{"formula": "V4WAl", "sg": "Cmmm", "xc": "DFT-r2SCAN", "average V Bader charge [e]": 0.31, "average W Bader charge [e]": -1.43, "average Al Bader charge [e]": 0.19}
{"formula": "Mg3Cu13", "sg": "P4mm, No. 99", "xc": "DFT-r2SCAN", "bulk elastic modulus [GPa]": 122}
{"formula": "Y2RhSbO7", "sg": "Imma, No. 74", "xc": "DFT-r2SCAN", "non-SOC r2SCAN band gap [eV]": 1.36}
{"formula": "ScZrPd2Zn2", "sg": "P-3m1, No. 164", "xc": "DFT-r2SCAN", "mean atomic volume [Å3/atom]": 17}
{"formula": "LaYFe2Ge4", "sg": "Pm, No. 6", "xc": "DFT-r2SCAN", "E_f [eV atom⁻¹]": -0.5}
{"formula": "NaMnScF6", "sg": "P42nm", "xc": "r²SCAN+U", "basal-plane hole effective mass [mₑ]": 6.4}
{"formula": "Sc2MgBi", "sg": "P4/mmm, No. 123", "xc": "DFT-r2SCAN", "ε″ (interband, 0.5 eV)": 2.3, "ε″ (interband, 0.75 eV)": 5.8, "ε″ (interband, 1 eV)": 18, "ε″ (interband, 1.25 eV)": 36, "ε″ (interband, 1.5 eV)": 36, "ε″ (interband, 2 eV)": 24}
{"formula": "InS", "sg": "P-6m2, No. 187", "xc": "r²SCAN+rVV10", "E_f [eV atom⁻¹]": -0.7, "experiment": "InS (Pnnm): formation enthalpy = -140.6 kJ/mol (298 K)"}
{"formula": "BaEu2CoO5", "sg": "Immm, No. 71", "xc": "DFT-HSE06", "calculated VBM–CBM gap [eV]": 1.0}
{"formula": "Sc5Sn2As", "sg": "I4/mcm, No. 140", "xc": "DFT-r2SCAN", "d ln μ/d ln V of the magnetic moment μ": 0.99, "bulk modulus −V(∂P/∂V) [GPa]": 72.1}
{"formula": "Ti10Sn7", "sg": "P-31m, No. 162", "xc": "DFT-r2SCAN", "d ln μ/d ln V of the magnetic moment μ": 8.18, "bulk modulus −V(∂P/∂V) [GPa]": 108}
{"formula": "Sr2GaZrS5", "sg": "Cmc21", "xc": "DFT-r2SCAN", "absolute value of eQV_zz/h at the zirconium nucleus [MHz]": 16.7, "position of the highest-frequency peak in the zirconium NQR spectrum [MHz]": 4.64}
{"formula": "K3Tl2AcO6", "sg": "C2/m, No. 12", "xc": "DFT-r2SCAN", "DOS effective mass m_d* of the conduction band [mₑ]": 0.37, "electron effective density of states (Nc) at room temperature [cm^-3]": 5.6e+18, "E_CB2 − E_CB1 [eV]": 1.73, "m_h [mₑ]": 3.8, "m_dh* [mₑ]": 6.3, "valence band effective density of states N_v at room temperature [cm^-3]": 4e+20}
{"formula": "Co3Ir", "sg": "I4/mmm, No. 139", "xc": "DFT-r2SCAN", "net magnetic moment μ [Bohr magnetons per atom]": 1.7}
{"formula": "CdScO(AsO4)", "sg": "C2/c, No. 15", "xc": "DFT-r2SCAN", "DOS effective mass m_d* of the conduction band [mₑ]": 0.43, "electron effective density of states (Nc) at room temperature [cm^-3]": 7e+18, "E_CB2 − E_CB1 [eV]": 1.86, "m_h [mₑ]": 3.2, "m_dh* [mₑ]": 4.6, "valence band effective density of states N_v at room temperature [cm^-3]": 2.4e+20}
{"formula": "AgCd2ZnF8", "sg": "P-1, No. 2", "xc": "DFT-r2SCAN", "electron effective mass at 15° from the normal to the ac plane [mₑ]": 14}
{"formula": "Sr2IrCuAl4", "sg": "Amm2", "xc": "DFT-r2SCAN", "occupation n_5d per Ir atom": 8.4, "Ir 5d-band center vs. E_F (occupied states) [eV]": -2.88, "occupation n_3d per Cu atom": 9.7, "Cu 3d-band center vs. E_F (occupied states) [eV]": -3.67, "occupation n_3p per Al atom": 2.5, "Al 3p-band center vs. E_F (occupied states) [eV]": -2.77}
{"formula": "K2Sc2ZrTe6", "sg": "C2/m, No. 12", "xc": "r²SCAN+rVV10", "DOS effective mass m_d* of the conduction band [mₑ]": 2.2, "electron effective density of states (Nc) at room temperature [cm^-3]": 7.9e+19, "E_CB2 − E_CB1 [eV]": 0.07, "m_h [mₑ]": 0.35, "m_dh* [mₑ]": 0.96, "valence band effective density of states N_v at room temperature [cm^-3]": 2.4e+19}
{"formula": "ScMg3In4", "sg": "I4/mmm, No. 139", "xc": "DFT-r2SCAN", "average Sc Bader charge [e]": 1.32, "average Mg Bader charge [e]": 1.44, "average In Bader charge [e]": -1.41}
{"formula": "Sr2Ca4Bi3F2", "sg": "I4/mmm, No. 139", "xc": "r²SCAN+rVV10", "N(E_F) [per eV per atom]": 0.49}
{"formula": "ScTi2ZnC", "sg": "P4/mmm, No. 123", "xc": "DFT-r2SCAN", "ε_1 at 633 nm": 7.2, "imaginary part of the dielectric constant at a wavelength of 633 nm": 17}
{"formula": "Rb2Y2ZrSe6", "sg": "C2/m", "xc": "r²SCAN+rVV10", "EFG V_zz (Zr) [×10²¹ V/m²]": 0.58, "(V_xx − V_yy)/V_zz at the Zr site": 0.79, "absolute value of eQV_zz/h at the zirconium nucleus [MHz]": 2.48, "position of the highest-frequency peak in the zirconium NQR spectrum [MHz]": 0.679}
{"formula": "Ti3CoTe", "sg": "P2_1/m, No. 11", "xc": "DFT-r2SCAN", "free-carrier plasma frequency [eV]": 2.01, "root mean square (RMS) electron velocity on the Fermi surface [×10⁵ m/s]": 2.16, "λ × ρ_0 [×10⁻¹⁶ Ω m²]": 27.9, "smallest principal plasma frequency [eV]": 1.52, "largest intraband plasma frequency [eV]": 2.45, "ρλ along the most favorable axis [×10⁻¹⁶ Ω m²]": 19.7}
{"formula": "ZrNiB4", "sg": "Pbam", "xc": "DFT-r2SCAN", "Zr 4d partial density of states at the Fermi level per eV per Zr atom": 0.34, "Ni 3d partial density of states at the Fermi level per eV per Ni atom": 0.69, "B 2p partial density of states at the Fermi level per eV per B atom": 0.15}